Mg$_{5}$ZnS$_{2}$Te$_{4}$ in P3m1, +2.4% equibiaxial strain in (0001); HSEsol; theoretical smallest direct gap 2.529 eV; energy relative to the unstrained cell 8.175 meV/atom; mean in-plane stress, positive in tension 1.870 GPa
BaMg$_{4}$Ge$_{2}$Si in P4/mmm; PET-MAD-S 1.6 (machine-learned potential); elastic constant C44 43.29 GPa; Poisson's ratio (Hill average) 0.186; longitudinal speed of sound in a polycrystal 5.358 km/s; transverse speed of sound in a polycrystal 3.328 km/s; elastic Debye temperature 382.6 K
SrPtSi$_{3}$ in I4mm; WC; density of states within about 0.2 eV of the Fermi level 0.306 states/eV per atom
BeZnTeSe in P1; hybrid DFT (HSE06); energy of mixing from BeZnTe2 and BeZnSe2 in the R3m structure 40.42 meV/atom